Compound  Space group  Case  Method  Remark  Result
Cs2Pb2STe2(010) surface  C2/m  7.9 Å film  r2SCAN+SOC  doubtful: it includes the strain energy of another functional's geometry  E_surf 0.16 J/m2
Sr2UCoO6  Fm-3m  -  DFT-r2SCAN  -  magnetization M 0.30 Bohr magnetons per atom